r²SCAN predicts that tetragonal LaNiGa3 [#119] has a density of states within about 0.2 eV of the Fermi level of 0.483 states/eV per atom.
SCAN+rVV10 predicts that monoclinic Nb2Pt2Ag3Pd5 [#8] has a density of states within about 0.4 eV of the Fermi level of 0.445 states/eV per atom.